{"formula": "gamma-gallium selenide", "sg": "R3m", "case": "gallium-site zirconium (site 1 of 2), 1 out of 14", "xc": "r²SCAN+rVV10", "ΔE_sub [eV]": 0.8}
{"formula": "Ta2Mo3", "sg": "R-3m", "case": "(0001) surface, 13.9 Å film", "xc": "AM05", "electronic density of states near the Fermi level (within about 0.2 eV) [states/eV per atom]": 0.786}